## SrPbCu2As2 (P-3m1), on the lattice of SrBaCu2As2
PBEsol results
lowest optical-branch frequency at the BZ center (negative for an imaginary mode): 40.37 cm-1